Simulation summary

Crystal; System; Functional; Remark; Result
alpha-cristobalite SiO₂ (101) surface, single silanol coverage 4.9 /nm²; reaction O-H* + SbBr3 → O-SbBr2* + HBr (first ligand exchange), periodic surface cell, 1.63 nm²; transition-state theory on RPBE//r²SCAN+rVV10; "r2SCAN+rVV10 missed its lab check on barriers; a higher saddle may lie on the way"; "log10 of the reaction rate per free site in s⁻¹ from the gas at 1 Torr and 100 °C -14.0; log10 of the reaction rate per free site in s⁻¹ from the gas at 1 Torr and 200 °C -11.0; log10 of the reaction rate per free site in s⁻¹ from the gas at 1 Torr and 300 °C -9.1; log10 of the reaction rate per free site in s⁻¹ from the gas at 1 Torr and 400 °C -7.7"
baddeleyite-type hafnium oxide; Sr dopant on a Hf site paired with a S dopant on an O site (Sr_Hf–S_O), charge 0, on the O site with 3 Hf at 2.04 to 2.14 Å, atom: O with 2 Hf at 1.99 to 2.02 Å and 1 Sr at 2.48 Å, 2.5 Å from the defect; PBEsol ΔSCF on r²SCAN geometries; such values missed their lab check; "oxygen 1s core-electron binding energy minus its value at the same site in the defect-free lattice -0.68 eV; O 1s BE shift referenced to the mean over O sites in the pristine host -0.92 eV"